First-principles data

1. baddeleyite (ZrO2), complex formed by a native O interstitial and a H interstitial defect, charge 0, spin 1/2, about C1 symmetry, nucleus: H with 1 O at 0.97 Å and 1 Zr at 2.54 Å, part of the defect, 2.31 Å from the atom with the most spin: PBEsol on HSE06 geometries (remark: this charge is never the stable one) ¹H isotropic hyperfine coupling constant -16.1 MHz, ¹H anisotropic hyperfine constant b (A∥ = a + 2b) 13.7 MHz, N↑ − N↓ in the atom's Voronoi cell 0.006 electrons
2. Si, complex formed by a H interstitial defect and Au at a substitutional site, charge +1, spin 1/2, about C1 symmetry, nucleus: H with 1 Si at 1.65 Å and 1 Au at 1.73 Å, part of the defect, 2.83 Å from the atom with the most spin: HSE06 ¹H isotropic hyperfine coupling constant -16.5 MHz, ¹H anisotropic hyperfine constant b (A∥ = a + 2b) 2.61 MHz, N↑ − N↓ in the atom's Voronoi cell 0.026 electrons, l = 0 projected spin population in the atom's PAW sphere -0.004 electrons, PAW-sphere p spin population of the atom 0.001 electrons
3. corundum (Al2O3), complex formed by a H interstitial defect and a Mg substitutional on Al, charge -1, spin 1/2, about C3 symmetry, nucleus: H with 1 Mg at 1.90 Å, 1 Al at 1.91 Å and 6 O at 2.03 to 2.10 Å, part of the defect and with the most spin: DD-PBE0 on HSE06 geometries (remark: this charge is never the stable one) ¹H isotropic hyperfine coupling constant 1451 MHz, ¹H anisotropic hyperfine constant b (A∥ = a + 2b) 7.84 MHz, N↑ − N↓ in the atom's Voronoi cell 0.683 electrons
4. monoclinic HfO2 in P2_1/c, complex formed by a H interstitial defect and a H interstitial defect, charge +1, spin 1/2, about C1 symmetry, nucleus: H with 1 O at 0.98 Å and 1 Hf at 2.37 Å, part of the defect, 3.11 Å from the atom with the most spin: r²SCAN on HSE06 geometries (remark: this charge is never the stable one) ¹H isotropic hyperfine coupling constant 0.74 MHz, ¹H anisotropic hyperfine constant b (A∥ = a + 2b) 1.08 MHz, N↑ − N↓ in the atom's Voronoi cell 0.003 electrons
5. β-Si3N4, complex formed by a H interstitial defect and a P substitutional on Si, charge +1, spin 1/2, about C1 symmetry, nucleus: H with 5 N at 2.41 to 2.75 Å and 3 Si at 2.66 to 2.70 Å, part of the defect and with the most spin: HSE06 (remark: this charge is never the stable one) ¹H isotropic hyperfine coupling constant 1378 MHz, ¹H anisotropic hyperfine constant b (A∥ = a + 2b) 1.12 MHz, N↑ − N↓ in the atom's Voronoi cell 0.816 electrons, l = 0 projected spin population in the atom's PAW sphere 0.368 electrons, PAW-sphere p spin population of the atom 0.001 electrons
6. AlN, complex formed by a H interstitial defect and a C substitutional on N, charge -1, spin 1/2, about Cs symmetry, nucleus: H with 1 C at 1.76 Å and 1 Al at 1.80 Å, part of the defect and with the most spin: HSE06 (remark: this charge is never the stable one) ¹H isotropic hyperfine coupling constant 698 MHz, ¹H anisotropic hyperfine constant b (A∥ = a + 2b) 6.12 MHz, N↑ − N↓ in the atom's Voronoi cell 0.395 electrons, l = 0 projected spin population in the atom's PAW sphere 0.181 electrons, PAW-sphere p spin population of the atom 0.005 electrons
7. sinoite (Si2N2O), complex formed by a H interstitial defect and a missing N atom, charge -1, spin 1/2, about C1 symmetry, nucleus: H with 1 Si at 1.54 Å, part of the defect, 1.54 Å from the atom with the most spin: r²SCAN on HSE06 geometries (remark: this charge is never the stable one) ¹H isotropic hyperfine coupling constant 99.1 MHz, ¹H anisotropic hyperfine constant b (A∥ = a + 2b) -4.40 MHz, N↑ − N↓ in the atom's Voronoi cell 0.120 electrons
8. quartz (SiO2) in P3_221, complex formed by a H interstitial defect and a C substitutional on O, charge 0, spin 1/2, about C1 symmetry, nucleus: H with 1 C at 1.08 Å, part of the defect, 1.08 Å from the atom with the most spin: DD-PBE0 on HSE06 geometries ¹H isotropic hyperfine coupling constant -59.3 MHz, ¹H anisotropic hyperfine constant b (A∥ = a + 2b) -18.2 MHz, N↑ − N↓ in the atom's Voronoi cell 0.068 electrons
9. 4H-SiC, complex formed by a H interstitial defect and a N substitutional on C, 4H polytype, charge +1, spin 1/2, on the quasi-cubic site of C, about Cs symmetry, nucleus: H with 3 Si at 1.92 to 2.00 Å and 3 C at 2.06 to 2.12 Å, part of the defect and with the most spin: PBEsol on HSE06 geometries (remark: this charge is never the stable one) ¹H isotropic hyperfine coupling constant 826 MHz, ¹H anisotropic hyperfine constant b (A∥ = a + 2b) 2.10 MHz, N↑ − N↓ in the atom's Voronoi cell 0.395 electrons
10. MgO, H interstitial defect, charge 0, spin 1/2, about Td symmetry, nucleus: H with 4 Mg at 1.86 to 1.87 Å and 4 O at 1.92 to 1.93 Å, part of the defect and with the most spin: DD-PBE0 on HSE06 geometries (remark: this charge is never the stable one) ¹H isotropic hyperfine coupling constant 1250 MHz, ¹H anisotropic hyperfine constant b (A∥ = a + 2b) 0.00 MHz, N↑ − N↓ in the atom's Voronoi cell 0.522 electrons
11. wurtzite GaN in P63mc, vacancy of Ga next to interstitial H, charge -1, spin 1/2, about C1 symmetry, nucleus: H with 1 N at 1.03 Å, part of the defect, 2.76 Å from the atom with the most spin: r²SCAN on HSE06 geometries ¹H isotropic hyperfine coupling constant 0.52 MHz, ¹H anisotropic hyperfine constant b (A∥ = a + 2b) 3.24 MHz, N↑ − N↓ in the atom's Voronoi cell 0.003 electrons